Computed values

Task: estimate the DFT (r2SCAN) result for Ga2O5Zn2 (No. 160).
Answer: bulk modulus 184 GPa

Q: What does DFT (r2SCAN) give for InNi2Y2 (No. 65)?
A: The bulk modulus is 84 GPa.

Task: estimate the DFT (r2SCAN) result for As15CrZr16 (No. 229).
Answer: bulk modulus 119 GPa

Q: What does DFT (PBEsol) give for Ga15O32Zn8Zr (No. 166)?
A: The bulk modulus is 179 GPa.

Q: What does DFT (r2SCAN) give for MgZrO3 (R-3)?
A: The bulk modulus is 156 GPa.

Task: estimate the DFT (r2SCAN) result for CoNiSi3 (No. 186).
Answer: bulk modulus 178 GPa

Q: What does r2SCAN+rVV10 give for As4CdGa4Se (No. 160)?
A: The bulk modulus is 70 GPa.

Q: What does DFT (PBEsol) give for Te4Ti5 (No. 87)?
A: The bulk modulus is 78 GPa.

Q: What does DFT (r2SCAN) give for InNdZn (No. 194)?
A: The bulk modulus is 65 GPa.

Task: estimate the DFT (r2SCAN) result for Fe7Al (I4/mmm).
Answer: bulk modulus 170 GPa

Q: What does DFT (PBEsol) give for As2OZr6 (No. 12)?
A: The bulk modulus is 146 GPa.

Q: What does DFT (r2SCAN) give for Al3Fe3Ge2 (No. 2)?
A: The bulk modulus is 109 GPa.

Q: What does DFT (r2SCAN) give for ErCoGe (Pnma)?
A: The bulk modulus is 101 GPa.

Task: estimate the DFT (r2SCAN) result for He2Ba2CuScO4 (P4/mmm).
Answer: bulk modulus 89 GPa

Q: What does DFT (r2SCAN) give for B4Sc (No. 127)?
A: The bulk modulus is 183 GPa.

Task: estimate the DFT (r2SCAN) result for AsCoHfZr (No. 11).
Answer: bulk modulus 144 GPa